First-principles data

InGa5Se5S (space group Cm), sheet, 1 layer by rVV10 -> energy of cleavage 0.3 J/m^2
Pb$_5$Sn$_2$Se$_6$Te (space group P1, No. 1), neutral lead-site vacancy (site 1 of 5), 28-atom host supercell, chemical potentials taken from the elemental phases by PET-MAD-S 1.6 (machine-learned potential) -> formation energy E$_f$ 1.2 eV
HfTiC2, (100) film, about 10 Å thick ({110} on the underlying cubic axes), with Mo for the outermost Ti by DFT (PBEsol) -> mean nearest-neighbour distance 2.114 angstrom, vertical distance between the top and bottom atoms 7.853 angstrom, substituent–host NN distance in the slab 1.958 angstrom
MnPt$_2$Ag (space group P4/mmm, No. 123), neutral silver antisite on the manganese site, 32-atom supercell by hybrid DFT (HSE06) -> DOS within ~0.4 eV of E$_F$ 0.319 states/eV per atom, electron spin polarization in an energy window around E$_F$ -2.61 %, M$_{tot}$ per cell 4.853 μB, maximum local spin moment 4.367 μB
GaTeSiAs (space group P3m1, No. 156), 2D form, 1L by GAM (remark: doubtful) -> ionization energy 5.3 eV
HfTa$_2$WSi$_2$ (space group Fmm2, No. 42) by PET-OMAD-S (machine-learned potential) -> Hill-averaged shear modulus G$_H$ 90.78 GPa, Hill Young's modulus E$_H$ 235.0 GPa, Poisson's ratio (Hill) 0.294, speed of sound (longitudinal, polycrystalline) 4.788 km/s, transverse sound velocity v$_t$ of the polycrystalline aggregate 2.586 km/s, elastic Debye temperature θ$_D$ 341.7 K
anticotunnite Li$_2$O, (001) slab, 8.7 Å thick by DFT (r2SCAN) -> CBM depth below vacuum 0.9 eV
MgZr$_2$Sn (space group I4/mmm, No. 139) by WC (remark: doubtful: it includes the strain energy of another functional's geometry) -> formation enthalpy -0.4 eV per atom
AlNb$_2$C (space group Cm, No. 8) by DFT (LDA) (remark: doubtful: the average over energy may be far from the value at the Fermi level itself, and can even change the other way) -> DOS within ~0.4 eV of E$_F$ 0.355 states/eV per atom
ScOI (space group C2/m), sheet, 2 layers by rVV10 -> energy of cleavage 0.3 J/m^2
MnFe$_4$Ni (space group Amm2, No. 38) by PET-OMat-S (machine-learned potential) -> formation enthalpy 0.1 eV per atom
beta-BiI (space group C2/m, No. 12), neutral iodine-site vacancy (site 2 of 2), in the bismuth-rich limit, using a cell of 24 atoms by PET-OMat-S+D3(BJ) (machine-learned potential) -> formation energy E$_f$ 1.0 eV
HfPt$_3$Pd$_4$ (space group C2/m, No. 12), tantalum substitutional on hafnium, substitution level 1/4 by PET-OMat-S (machine-learned potential) -> energy of substitution 1.2 eV
Sr$_2$HgPBi (space group P$\bar{1}$, No. 2) by HSEsol -> calculated gap between the highest occupied and lowest unoccupied levels 0.197 eV
V$_2$CuGa (space group P2$_1$/m, No. 11), (001) slab, 8.3 Å thick by HISS -> calculated band gap 0.0 eV
La$_3$PdZn, thin film exposing the (110) face, around 10 Å in thickness, indices relative to the ordered structure's axes, outermost La exchanged for Ce by DFT (PBEsol) -> magnetization M 0.0 μB per atom